{"formula": "NaLiNb2O6", "sg": "R3", "xc": "G0W0 from r2SCAN (with r2SCAN's spin-orbit coupling added)", "computed lowest direct energy gap at the G0W0 level including spin–orbit interaction [eV]": 5.12, "computed E_g,dir − E_g (G0W0+SOC) [eV]": 0.05}
{"formula": "PbTeO3", "sg": "P21/c", "xc": "G0W0 from r2SCAN (with r2SCAN's spin-orbit coupling added)", "computed lowest direct energy gap at the G0W0 level including spin–orbit interaction [eV]": 4.11, "computed E_g,dir − E_g (G0W0+SOC) [eV]": 0.01}
{"formula": "Li4Si2B2O9", "sg": "P1", "xc": "G0W0 from r2SCAN", "computed lowest direct energy gap at the G0W0 level including spin–orbit interaction [eV]": 10.00, "computed E_g,dir − E_g (G0W0+SOC) [eV]": 0.26}
{"formula": "KIO3", "sg": "Pna21", "xc": "G0W0 from r2SCAN (with r2SCAN's spin-orbit coupling added)", "computed lowest direct energy gap at the G0W0 level including spin–orbit interaction [eV]": 5.00, "computed E_g,dir − E_g (G0W0+SOC) [eV]": 0.00}
{"formula": "Bi2O2S", "sg": "Pnnm", "xc": "G0W0 from r2SCAN (with r2SCAN's spin-orbit coupling added)", "computed lowest direct energy gap at the G0W0 level including spin–orbit interaction [eV]": 1.76, "computed E_g,dir − E_g (G0W0+SOC) [eV]": 0.39}
{"formula": "Sr2BiScO6", "sg": "R-3", "xc": "G0W0 from r2SCAN (with r2SCAN's spin-orbit coupling added)", "computed lowest direct energy gap at the G0W0 level including spin–orbit interaction [eV]": 4.37, "computed E_g,dir − E_g (G0W0+SOC) [eV]": 0.00}
{"formula": "Na2SnAs2", "sg": "Cmc21", "xc": "G0W0 from r2SCAN (with r2SCAN's spin-orbit coupling added)", "computed lowest direct energy gap at the G0W0 level including spin–orbit interaction [eV]": 0.52, "computed E_g,dir − E_g (G0W0+SOC) [eV]": 0.00}
{"formula": "chalcopyrite-type BeSiP2", "xc": "G0W0 from r2SCAN", "computed lowest direct energy gap at the G0W0 level including spin–orbit interaction [eV]": 2.12, "computed E_g,dir − E_g (G0W0+SOC) [eV]": 0.00}
{"formula": "CaHSI", "sg": "Ima2", "xc": "G0W0 from r2SCAN (with r2SCAN's spin-orbit coupling added)", "computed lowest direct energy gap at the G0W0 level including spin–orbit interaction [eV]": 6.27, "computed E_g,dir − E_g (G0W0+SOC) [eV]": 0.28}
{"formula": "CaTiGeO5", "sg": "Cc", "xc": "G0W0 from r2SCAN (with r2SCAN's spin-orbit coupling added)", "computed lowest direct energy gap at the G0W0 level including spin–orbit interaction [eV]": 5.23, "computed E_g,dir − E_g (G0W0+SOC) [eV]": 0.08}
{"formula": "CsSnIBr2", "sg": "P4/mbm", "xc": "G0W0 from r2SCAN (with r2SCAN's spin-orbit coupling added)", "computed lowest direct energy gap at the G0W0 level including spin–orbit interaction [eV]": 1.31, "computed E_g,dir − E_g (G0W0+SOC) [eV]": 0.00}
{"formula": "K2TaNbO6", "sg": "R3m", "xc": "G0W0 from r2SCAN (with r2SCAN's spin-orbit coupling added)", "computed lowest direct energy gap at the G0W0 level including spin–orbit interaction [eV]": 3.67, "computed E_g,dir − E_g (G0W0+SOC) [eV]": 0.00}
{"formula": "Na2Ba2OTe2", "sg": "I4/mmm", "xc": "G0W0 from r2SCAN (with r2SCAN's spin-orbit coupling added)", "computed lowest direct energy gap at the G0W0 level including spin–orbit interaction [eV]": 3.18, "computed E_g,dir − E_g (G0W0+SOC) [eV]": 0.15}
{"formula": "CsGa3", "sg": "I-4m2", "xc": "G0W0 from r2SCAN (with r2SCAN's spin-orbit coupling added)", "computed lowest direct energy gap at the G0W0 level including spin–orbit interaction [eV]": 0.72, "computed E_g,dir − E_g (G0W0+SOC) [eV]": 0.24}
{"formula": "KNaTe", "sg": "Pnma", "xc": "G0W0 from r2SCAN (with r2SCAN's spin-orbit coupling added)", "computed lowest direct energy gap at the G0W0 level including spin–orbit interaction [eV]": 3.71, "computed E_g,dir − E_g (G0W0+SOC) [eV]": 0.00}
{"formula": "Na2GeAs2", "sg": "Ibam", "xc": "G0W0 from r2SCAN (with r2SCAN's spin-orbit coupling added)", "computed lowest direct energy gap at the G0W0 level including spin–orbit interaction [eV]": 1.57, "computed E_g,dir − E_g (G0W0+SOC) [eV]": 0.27}
{"formula": "scheelite-type AgReO4", "xc": "G0W0 from r2SCAN (with r2SCAN's spin-orbit coupling added)", "computed lowest direct energy gap at the G0W0 level including spin–orbit interaction [eV]": 3.89, "computed E_g,dir − E_g (G0W0+SOC) [eV]": 0.15}
{"formula": "tetragonal BaO2", "sg": "I4/mmm", "xc": "G0W0 from r2SCAN (with r2SCAN's spin-orbit coupling added)", "computed lowest direct energy gap at the G0W0 level including spin–orbit interaction [eV]": 4.70, "computed E_g,dir − E_g (G0W0+SOC) [eV]": 0.00}
{"formula": "LuAg3Sc2S6", "sg": "P-31m", "xc": "G0W0 from r2SCAN (with r2SCAN's spin-orbit coupling added)", "computed lowest direct energy gap at the G0W0 level including spin–orbit interaction [eV]": 2.46, "computed E_g,dir − E_g (G0W0+SOC) [eV]": 0.26}
{"formula": "CsLiZnS2", "sg": "I-4m2", "xc": "G0W0 from r2SCAN (with r2SCAN's spin-orbit coupling added)", "computed lowest direct energy gap at the G0W0 level including spin–orbit interaction [eV]": 4.52, "computed E_g,dir − E_g (G0W0+SOC) [eV]": 0.00}
{"formula": "Cs2Sn2O3", "sg": "I213", "xc": "G0W0 from r2SCAN (with r2SCAN's spin-orbit coupling added)", "computed lowest direct energy gap at the G0W0 level including spin–orbit interaction [eV]": 2.81, "computed E_g,dir − E_g (G0W0+SOC) [eV]": 0.00}
{"formula": "NaLi2PH2", "sg": "Pmc21", "xc": "G0W0 from r2SCAN (without spin-orbit coupling, for such light atoms)", "computed lowest direct energy gap at the G0W0 level including spin–orbit interaction [eV]": 3.89, "computed E_g,dir − E_g (G0W0+SOC) [eV]": 0.20}
{"formula": "MoO2Br2", "sg": "Cc", "xc": "G0W0 from r2SCAN (with r2SCAN's spin-orbit coupling added)", "computed lowest direct energy gap at the G0W0 level including spin–orbit interaction [eV]": 2.72, "computed E_g,dir − E_g (G0W0+SOC) [eV]": 0.02}
{"formula": "Ba2PBr", "sg": "R-3m", "xc": "G0W0 from r2SCAN (with r2SCAN's spin-orbit coupling added)", "computed lowest direct energy gap at the G0W0 level including spin–orbit interaction [eV]": 2.30, "computed E_g,dir − E_g (G0W0+SOC) [eV]": 0.00}
{"formula": "CsTlBi2S4", "sg": "P2/m", "xc": "G0W0 from r2SCAN (with r2SCAN's spin-orbit coupling added)", "computed lowest direct energy gap at the G0W0 level including spin–orbit interaction [eV]": 1.23, "computed E_g,dir − E_g (G0W0+SOC) [eV]": 0.00}
{"formula": "Sr8H8I5Br3", "sg": "Pm", "xc": "G0W0 from r2SCAN (with r2SCAN's spin-orbit coupling added)", "computed lowest direct energy gap at the G0W0 level including spin–orbit interaction [eV]": 5.37, "computed E_g,dir − E_g (G0W0+SOC) [eV]": 0.04}
{"formula": "Tl2P2S6", "sg": "Immm", "xc": "G0W0 from r2SCAN (with r2SCAN's spin-orbit coupling added)", "computed lowest direct energy gap at the G0W0 level including spin–orbit interaction [eV]": 3.01, "computed E_g,dir − E_g (G0W0+SOC) [eV]": 0.00}
{"formula": "Tl2HfSnSe4", "sg": "C2/c", "xc": "G0W0 from r2SCAN (with r2SCAN's spin-orbit coupling added)", "computed lowest direct energy gap at the G0W0 level including spin–orbit interaction [eV]": 1.93, "computed E_g,dir − E_g (G0W0+SOC) [eV]": 0.82}
{"formula": "BaCaNH", "sg": "P63mc", "xc": "G0W0 from r2SCAN (with r2SCAN's spin-orbit coupling added)", "computed lowest direct energy gap at the G0W0 level including spin–orbit interaction [eV]": 3.01, "computed E_g,dir − E_g (G0W0+SOC) [eV]": 0.00}
{"formula": "TlBO3", "sg": "R-3c", "xc": "G0W0 from r2SCAN (with r2SCAN's spin-orbit coupling added)", "computed lowest direct energy gap at the G0W0 level including spin–orbit interaction [eV]": 3.08, "computed E_g,dir − E_g (G0W0+SOC) [eV]": 0.57}
{"formula": "Cd3PI3", "sg": "Pm", "xc": "G0W0 from r2SCAN (with r2SCAN's spin-orbit coupling added)", "computed lowest direct energy gap at the G0W0 level including spin–orbit interaction [eV]": 2.49, "computed E_g,dir − E_g (G0W0+SOC) [eV]": 0.00}
{"formula": "Rb2BiH", "sg": "Pnma", "xc": "G0W0 from r2SCAN (with r2SCAN's spin-orbit coupling added)", "computed lowest direct energy gap at the G0W0 level including spin–orbit interaction [eV]": 1.39, "computed E_g,dir − E_g (G0W0+SOC) [eV]": 0.00}